{"compound": "the aqueous cleavage of the In-O bond of InCl2(H2O)-OIn(OH)2(H2O) (a cluster model of In2O3) by H2O2 (keeping its O-O bond)", "system": "3 further explicit waters, etchant at 1 mol/L, a path on which the metal first binds the new group", "method": "ωB97M-V/C-PCM//B3LYP-D4", "remark": "this method missed its lab check; the change with temperature is unreliable; the metal has fewer neighbors than in many solids, so may react far more easily than its film; the metal may hold too few waters; ωB97M-V's barriers on metals are below measured ones; forms with a further bridge, which can be much lower, were left out", "log10 of the Eyring rate per bond in s⁻¹ (80 °C, 1 mol/L of etchant)": 6.4}
{"compound": "breaking of the Ge-O bond in a cluster model of GeO₂, Ge(OH)₃-OGe(OH)₃, on reaction with F⁻ in the aqueous phase", "system": "no further explicit waters, etchant at 1 mol/L, associative path", "method": "LC-ωPBE-D3(BJ)/SMD//B3LYP-D4", "remark": "this method missed its lab check; the change with temperature is unreliable; the vibrations don't confirm a saddle; with so few waters the barrier may be far off", "log10 of the Eyring rate per bond in s⁻¹ (80 °C, 1 mol/L of etchant)": 3.6}
{"compound": "aqueous cleavage of the Si-O bond of Si(OH)2F-OH by two HF", "system": "3 further explicit waters, etchant at 1 mol/L, its parts already together, associative path", "method": "LC-ωPBE-D3(BJ)/SMD//B3LYP-D4", "remark": "this method missed its lab check; the change with temperature is unreliable", "log10 of the Eyring rate per bond in s⁻¹ (80 °C, 1 mol/L of preassociated etchant)": 4.5}
{"compound": "Y–O bond cleavage in YF₂(H₂O)-OY(OH)₂(H₂O) (a cluster model of Y₂O₃) by HCl in aqueous solution", "system": "3 further explicit waters, etchant at 1 mol/L, its parts already together, a path on which the metal first binds the new group", "method": "LC-ωPBE-D3(BJ)/SMD//B3LYP-D4", "remark": "this method missed its lab check; the change with temperature is unreliable; the metal has fewer neighbors than in many solids, so may react far more easily than its film; the metal may hold too few waters; ωB97M-V's barriers on metals are below measured ones; forms with a further bridge, which can be much lower, were left out", "log10 of the Eyring rate per bond in s⁻¹ (80 °C, 1 mol/L of preassociated etchant)": 6.7}
{"compound": "the aqueous cleavage of the Si-C bond of Si(OH)3-CH3 (a cluster model of a low-k organosilicate) by OH⁻", "system": "1 further explicit water, etchant at 1 mol/L, associative path", "method": "DLPNO-CCSD(T)/CBS//B3LYP-D4 plus ωB97M-V/SMD solvation", "remark": "this method missed its lab check; the change with temperature is unreliable; B3LYP-D4 and ωB97M-V disagree, so the saddle may be misplaced; with so few waters the barrier may be far off", "log10 of the Eyring rate per bond in s⁻¹ (80 °C, 1 mol/L of etchant)": -3.9}
{"compound": "Ge–H bond oxidation in Ge(GeH₃)₃-H (Ge cluster model) by aqueous ClO⁻", "system": "3 further explicit waters, etchant at 1 mol/L, one-step oxidation", "method": "LC-ωPBE-D3(BJ)/SMD//B3LYP-D4", "remark": "this method missed its lab check; the change with temperature is unreliable; B3LYP-D4 and ωB97M-V disagree, so the saddle may be misplaced; only the oxidant's O transfer was searched, and its Cl transfer may be much faster; ωB97M-V's barriers for Ge and SiGe are far above those from measured etch rates", "log10 of the Eyring rate per bond in s⁻¹ (80 °C, 1 mol/L of etchant)": -7.6}
{"compound": "the aqueous oxidation of the Si-Sb bond of SiH2(OH)-SbH2 (a cluster model of antimony-doped silicon) by H2O2 with HF", "system": "3 further explicit waters, etchant at 1 mol/L, its parts already together, one-step oxidation", "method": "ωB97M-V/C-PCM//B3LYP-D4", "remark": "this method missed its lab check; the change with temperature is unreliable", "log10 of the Eyring rate per bond in s⁻¹ (80 °C, 1 mol/L of preassociated etchant)": -2.7}
{"compound": "the aqueous cleavage of the Si-Si bond of Si(OH)3-SiF3 (a cluster model of silicon) by F⁻", "system": "3 further explicit waters, etchant at 1 mol/L, associative path", "method": "r2SCAN-D4/SMD//B3LYP-D4", "remark": "this method missed its lab check; the change with temperature is unreliable", "log10 of the Eyring rate per bond in s⁻¹ (80 °C, 1 mol/L of etchant)": 8.1}
{"compound": "the aqueous cleavage of the Hf-O bond of Hf(OH)F2-OHf(OH)3 (a cluster model of HfO2) by F⁻", "system": "3 further explicit waters, etchant at 1 mol/L, a path on which the metal first binds the new group", "method": "PBE0-D3(BJ)/SMD//B3LYP-D4", "remark": "this method missed its lab check; the change with temperature is unreliable; the metal has fewer neighbors than in many solids, so may react far more easily than its film; the metal may hold too few waters; ωB97M-V's barriers on metals are below measured ones; forms with a further bridge, which can be much lower, were left out", "log10 of the Eyring rate per bond in s⁻¹ (80 °C, 1 mol/L of etchant)": 2.9}
{"compound": "Hf–O bond cleavage by H₃PO₄ in the hafnium silicate cluster model Hf(OH)₃-OSi(OH)₃ in aqueous solution", "system": "3 further explicit waters, etchant at 1 mol/L, a path on which the metal first binds the new group", "method": "LC-ωPBE-D3(BJ)/SMD//B3LYP-D4", "remark": "this method missed its lab check; the change with temperature is unreliable; the metal has fewer neighbors than in many solids, so may react far more easily than its film; the metal may hold too few waters; ωB97M-V's barriers on metals are below measured ones; forms with a further bridge, which can be much lower, were left out", "log10 of the Eyring rate per bond in s⁻¹ (80 °C, 1 mol/L of etchant)": 4.3}
{"compound": "the aqueous oxidation of the Si-H bond of SiH2(OH)-H by HO2⁻", "system": "3 further explicit waters, etchant at 1 mol/L, multistep oxidation", "method": "DLPNO-CCSD(T)/CBS//B3LYP-D4 plus ωB97M-V/SMD solvation", "remark": "this method missed its lab check; the change with temperature is unreliable", "log10 of the Eyring rate per bond in s⁻¹ (80 °C, 1 mol/L of etchant)": 5.2}
{"compound": "H₂SO₅ oxidation of the Ge–Ge linkage of GeH(OH)₂-GeH₃ (a molecular model of germanium) in water", "system": "3 further explicit waters, etchant at 1 mol/L, its parts already together, multistep oxidation", "method": "ωB97M-V/C-PCM//B3LYP-D4", "remark": "this method missed its lab check; the change with temperature is unreliable; B3LYP-D4 and ωB97M-V disagree, so the saddle may be misplaced; probably too high, as this functional overestimates saddles with a long O-O bond; ωB97M-V's barriers for Ge and SiGe are far above those from measured etch rates", "log10 of the Eyring rate per bond in s⁻¹ (80 °C, 1 mol/L of preassociated etchant)": -5.1, "log10 of the Eyring rate per bond in s⁻¹ (130 °C, 1 mol/L of preassociated etchant)": -4.1}
{"compound": "H₂F₃⁻-mediated Si–N bond breaking in the Si(NH₂)F₂-N(SiH₃)₂ cluster model of silicon nitride in water", "system": "3 further explicit waters, etchant at 1 mol/L, associative path", "method": "r2SCAN-D4/SMD//B3LYP-D4", "remark": "this method missed its lab check; the change with temperature is unreliable; ωB97M-V's Si-N barriers are far below those from measured etch rates", "log10 of the Eyring rate per bond in s⁻¹ (80 °C, 1 mol/L of etchant)": 7.5}
{"compound": "cleavage of the Si(OH)F-Si back bond (the Si-Si bond) by aqueous HF and H₃O⁺ on an edge of a ten-atom Si cluster capped with H, representing a Si(100) face", "system": "3 further explicit waters, etchant at 1 mol/L, its parts already together, associative path", "method": "r2SCAN-D4/SMD//B3LYP-D4", "remark": "this method missed its lab check; the change with temperature is unreliable", "log10 of the Eyring rate per bond in s⁻¹ (80 °C, 1 mol/L of preassociated etchant)": -2.0}
{"compound": "In(OH)₂(H₂O)-PH₂ + H₂O₂ reaction in water (In–P bond oxidation, cluster model of InP)", "system": "3 further explicit waters, etchant at 1 mol/L, multistep oxidation", "method": "PBE0-D3(BJ)/SMD//B3LYP-D4", "remark": "this method missed its lab check; the change with temperature is unreliable; B3LYP-D4 and ωB97M-V disagree, so the saddle may be misplaced; the metal has fewer neighbors than in many solids, so may react far more easily than its film; the metal may hold too few waters; ωB97M-V's barriers on metals are below measured ones", "log10 of the Eyring rate per bond in s⁻¹ (80 °C, 1 mol/L of etchant)": -2.5}
{"compound": "aqueous cleavage of the Hf-N bond of Hf(NH2)3-NHHf(NH2)3 (a cluster model of a nitrogen-rich nitride of Hf) by HF2⁻", "system": "3 further explicit waters, etchant at 1 mol/L, a path on which the metal first binds the new group", "method": "r2SCAN-D4/SMD//B3LYP-D4", "remark": "this method missed its lab check; the metal has fewer neighbors than in many solids, so may react far more easily than its film; the metal may hold too few waters; ωB97M-V's barriers on metals are below measured ones; forms with a further bridge, which can be much lower, were left out", "log10 of the Eyring rate per bond in s⁻¹ (25 °C, 1 mol/L of etchant)": 5.4}